First-principles data

Calculations on ZrV3Co2 (Fmm2) with r2SCAN yield a mean distance from Zr to its 15 nearest neighbours of 2.892 Å.